Crystal & Case & Method & Remark & Mn d-band center (minority spin, in the conduction band) relative to the valence band maximum [eV] & E_min − E_VBM of the minority-spin Mn d level in the conduction band [eV] & top of the minority-spin Mn d-derived conduction-band states, measured from the valence band maximum [eV] & Occupancy of the minority-spin Mn d level in the conduction band [%] & Percentage of the minority-spin Mn d level in the conduction band residing on the Mn atom [%] \\
\hline
Mn-doped 2H-WSe₂ (P63/mmc) with 4.17% of W sites substituted (6.7×10²⁰ cm⁻³) & bulk layered material, dopants in the neutral charge state, periodically repeated, pristine-host r2SCAN+rVV10 cell, C2v (mm2) point symmetry at the dopant site, without SOC & LAK on r2SCAN+rVV10 geometries & not checked against measurements; another form is close in energy, and other methods may prefer it; the valence band edge is ill-defined & 2.02 & 1.46 & 2.33 & 0.0 & 37 \\